[ωB97M-V/SMD//B3LYP-D4 with no outer waters] aqueous conversion of [Ru(C2H3O2)2(OH)(H2O)3] (octahedral, doublet, ligand bound by 2 carboxyl O) to [Ru(C2H3O2)2(OH)(H2O)] (octahedral, doublet, ligand bound by 4 carboxyl O), balanced by liquid water; ligand, in any protonation state: acetate (remark: not checked against measurements): standard Gibbs energy change at 25 °C = 16.4 kJ/mol
[ωB97M-V/SMD//B3LYP-D4 with no outer waters] aqueous conversion of [Hg(C2H4NO2)2(H2O)2] (distorted octahedral, singlet, ligand bound by 2 amine N and 2 carboxyl O) to [Hg(C2H4NO2)2(H2O)] (seesaw, singlet, ligand bound by 2 amine N and 1 carboxyl O), balanced by liquid water; ligand, in any protonation state: glycinate (remark: not checked against measurements): standard Gibbs energy change at 25 °C = 0.2 kJ/mol
[LC-ωPBE-D3(BJ)/SMD//B3LYP-D4 with no outer waters] aqueous conversion of [ReO3(C2HO4)(H2O)2] (distorted octahedral, singlet, ligand bound by 1 carboxyl O, protonated at carboxyl O) to [ReO2(C2O4)(OH)(H2O)] (octahedral, singlet, ligand bound by 2 carboxyl O), balanced by liquid water; ligand, in any protonation state: oxalate (remark: not checked against measurements): standard Gibbs energy change at 25 °C = 4.4 kJ/mol
[r2SCAN-D4/SMD//B3LYP-D4 with no outer waters] aqueous conversion of [Bi(C2H4NO2)(OH)(H2O)3]⁺ (pentagonal pyramidal, singlet, ligand bound by 1 amine N and 1 carboxyl O) to [Bi(C2H4NO2)(OH)(H2O)]⁺ (seesaw, singlet, ligand bound by 1 amine N and 1 carboxyl O), balanced by liquid water; ligand, in any protonation state: glycinate (remark: not checked against measurements): standard Gibbs energy change at 25 °C = 2.8 kJ/mol